formula  case  theory  remark  result
gas-phase dissociation GaEtCl → GaCl + C2H5  -  CCSD(T)//ωB97X-D3(BJ)  not checked against measurements  bond cleavage energy at 0 K 0.67 eV
amorphous HfO2 with 6.7 OH per nm²  reaction O-H* + Hf(NMe2)4 → O-Hf(NMe2)3* + HNMe2 (Hf(NMe2)4 = tetrakis(dimethylamido)hafnium) at a full inhibitor layer of ethanol (bound by EtOH + OH* → C2H5O* + H2O; 5.9 per nm²), less one molecule per cell,, 1.19 nm² cell  r2SCAN+rVV10  not checked against measurements; one patch of a glass that a learned potential made; the separated products may be too high  reaction energy to the fully separated products, referenced to the separated reactants -0.07 eV
ordinary In–O bond in the vicinity of the interface of amorphous HfO2 on amorphous InGaZn4O7  0.7 Å into the amorphous InGaZn4O7 from interface 2, total charge 0, reaction: In-O + H2 → In-H + H-O  r2SCAN + harmonic transition-state theory  one path at one site in one model; only H's modes are counted; no tunnelling; not checked against measurements  kf,H/kf,D at 125 °C 2.2; kf,H/kf,D at 400 °C 2.0; H/D KIE for the reverse step at 125 °C 3.6; H/D KIE for the reverse step at 400 °C 2.4
hydrogen-passivated (2×1) reconstruction of the silicon (001) surface, outside the reaction site  reaction Ge2H5* → GeH* + GeH4(g) (elimination from an adsorbed fragment; the group's GeH3 leaves with one of its own H atoms) at the two atoms of one dimer (Ge-Ge2H5 and Ge-H), 2.36 nm² surface cell  ωB97M-V//r2SCAN+rVV10 with a CCSD(T) cluster correction  not checked against measurements; the saddle covers only part of the step  E_act, measured from the start of the reaction coordinate 1.64 eV; backward barrier from an intermediate 0.22 eV; ΔE‡_overall, largest rise from any state to a subsequent one, desorption step included 1.74 eV